Computed values

Formula, System, Method, Remark, log10 of the forward reaction rate per site in s⁻¹ at unit coverages and 200 °C, log10 of the forward reaction rate per site in s⁻¹ at unit coverages and 300 °C, log10 of the forward reaction rate per site in s⁻¹ at unit coverages and 400 °C
oxygen-assisted abstraction Rh(CH2CHCH2)(CO)2* + O* → Rh(CO)2* + CH2CHCH2O* on Rh(111) precovered with 7.9 O per nm², lateral cell area: 1.01 nm², harmonic transition-state theory on r2SCAN+rVV10//rev-vdW-DF2, "the same calculation in rev-vdW-DF2 missed its lab check on clean surfaces' barriers; the layer rearranges into a higher form than its reference, and a lower one may exist; the barrier may be too high, as the path starts above the reactants' lowest state; the search may have missed a lower arrangement of the layer; the barrier may be too low, as DFT didn't follow the whole path; DFT didn't follow the whole path; the slab's lower magnetic state isn't used; may be too fast, as any rise to the separated fragments isn't counted", -13.8, -8.9, -5.4